Simulation summary

crystal, symmetry, system, theory, result
Zr-Ti-Mo-Zn compound ZrTi₂MoZn₂, Cmmm, uniaxially strained by -1.5% along [001], r2SCAN+SOC, "density of states within about 0.2 eV of the Fermi level 0.848 states/eV per atom; energy relative to the unstrained cell 1.151 meV/atom; uniaxial stress, positive in tension -1.531 GPa"
Gd2AgZn, P4/mmm, -1% biaxial strain in the (001) plane, hybrid DFT (HSE06), "density of states within about 0.2 eV of the Fermi level 0.554 states/eV per atom; spin polarisation near the Fermi level 13.89 %; largest spin moment on one atom 7.347 μB; energy relative to the unstrained cell 1.418 meV/atom; mean in-plane stress, positive in tension -0.913 GPa"